Computed values

At the r²SCAN+rVV10 level, the band of the torsion of OH bonded to Si (one mode per cell) at the reacting site after the step O-H* + Mo(NtBu)2(NMe2)2 → O-Mo(NtBu)2(NMe2)* + HNMe2 on α-cristobalite SiO2(101) with 4.9 single silanols per nm² (1.6 nm² cell) (remark: not checked against measurements; the product may have lower forms) shows an IR intensity per cell with the field normal to the surface of 1.0 km/mol.
According to DFT-HSE06, W_{In} in InAl3As4 in P-43m, cubic (atomically ordered alloy) (remark: spin-orbit coupling matters here, and is left out; less sure for a partly filled d or f shell) has a (+/0) donor level above the valence band of 1.25 eV, a (+/0) donor level below the conduction band of 0.91 eV, a (0/−) acceptor level above the valence band of 1.74 eV and a (0/−) acceptor level below the conduction band of 0.42 eV.
According to PBEsol ΔSCF on HSE06 geometries, an O atom (bonded to 3 Al at 1.74 to 1.99 Å; 2.0 Å from the defect's centre; 4.1 Å into the amorphous Al2O3 from the interface) at an O vacancy (charge +2; 2.6 Å into the amorphous Al2O3 from the interface) in a stack of amorphous Al2O3 on β-Ga2O3(-201) (remark: atoms' shifts narrowly missed their lab check; one small model of the interface; the glass has partly ordered; includes a wider rearrangement of the stack; includes this model's interface dipole) has an O 1s core-level shift relative to the mean line in defect-free β-Ga2O3 of 0.77 eV, an initial-state part of the O 1s shift (relative to the mean line inside the β-Ga2O3 without the defect) of -0.22 eV and a final-state (screening) part of the O 1s shift (relative to the mean line inside the β-Ga2O3 without the defect) of 0.99 eV.
According to BEEF-vdW on rev-vdW-DF2 geometries, an ordered monolayer of the carboxylic acid C13H23F3O2 (R-COOH → RCOO* + ½ H2, R = 12,12,12-trifluorododecyl) on bare (111)-oriented iridium surface (surface density 4.49 molecules per nm², 2 in each cell) (remark: not checked against measurements) has a WF of the uncoated surface of 5.72 eV.